When the gas-phase dissociative ionization e⁻ + ScCl3(NCMe) → ScCl2(NCMe)⁺ + Cl + 2 e⁻ (NCMe: acetonitrile) is calculated with ωB97M-V//ωB97X-D3(BJ) (remark: not checked against measurements), the thermodynamic threshold energy at 0 K is 11.03 eV.
We ran B2GP-PLYP-D3(BJ)//ωB97X-D3(BJ) on the gas-phase dissociative electron attachment e⁻ + tBu-amd → CH3CNC(CH3)3 + NtBu⁻ (parent molecule: the neutral radical of the N,N'-di-tert-butylacetamidinato ligand) (remark: not checked against measurements) and found that its thermodynamic threshold energy at 0 K is 2.72 eV.
We ran CCSD(T)//ωB97X-D3(BJ) on the gas-phase dissociative ionization e⁻ + LaCl2(NHMe) → LaCl2⁺ + NHMe + 2 e⁻ (remark: not checked against measurements) and found that its thermodynamic threshold energy at 0 K is 9.92 eV.
We ran B2GP-PLYP-D3(BJ)//ωB97X-D3(BJ) on Cl⁻ formation from gaseous FeCl(CO)3 by electron-induced ion-pair dissociation, leaving Fe(CO)3⁺ (remark: not checked against measurements; a ground state's spin is unsure) and found that its thermodynamic threshold energy at 0 K is 7.35 eV.
We ran CCSD(T)//ωB97X-D3(BJ) on the gas-phase dissociative ionization e⁻ + AuCl(CNMe) → Au(CNMe) + Cl⁺ + 2 e⁻ (CNMe: methyl isocyanide) (remark: not checked against measurements) and found that its thermodynamic threshold energy at 0 K is 17.63 eV.
We ran PBE0-D3(BJ)//ωB97X-D3(BJ) on the ionizing collision of an electron with a free HfF3 molecule producing HfF2 + F⁺ + 2e (remark: not checked against measurements; the spin-orbit correction may lower a closed shell slightly too much) and found that its thermodynamic threshold energy at 0 K is 24.18 eV.
When the electron-induced breakup of a free CH2FCH2F molecule into structurally rearranged CH2FCH2⁺, a neutral fluorine atom and 2 outgoing electrons (parent molecule: 1,2-difluoroethane) is calculated with ωB97M-V//ωB97X-D3(BJ), the thermodynamic threshold energy at 0 K is 12.39 eV.
We ran r2SCAN-D4//ωB97X-D3(BJ) on the ionizing collision of an electron with a free GaH2(NH2) molecule producing GaH(NH2) + H⁺ + 2e (remark: not checked against measurements) and found that its thermodynamic threshold energy at 0 K is 16.97 eV.
We ran PBE0-D3(BJ)//ωB97X-D3(BJ) on the gas-phase dissociative electron attachment e⁻ + ZrCl(OMe)2 → Zr(OMe)2⁻ + Cl (remark: not checked against measurements) and found that its thermodynamic threshold energy at 0 K is 4.89 eV.
When the reaction BiH2(g) + e⁻ → BiH⁺(g) + H(g) + 2e⁻ is calculated with ωB97M-V//ωB97X-D3(BJ) (remark: not checked against measurements), the thermodynamic threshold energy at 0 K is 10.18 eV.
When the gas-phase ion-pair formation e⁻ + IF4 → IF3⁺ + F⁻ + e⁻ is calculated with PBE0-D3(BJ)//ωB97X-D3(BJ) (remark: not checked against measurements), the thermodynamic threshold energy at 0 K is 9.72 eV.
When the Br-loss channel forming PtBr⁻ in DEA to gaseous PtBr2 is calculated with ωB97M-V//ωB97X-D3(BJ) (remark: not checked against measurements), the thermodynamic threshold energy at 0 K is 0.72 eV.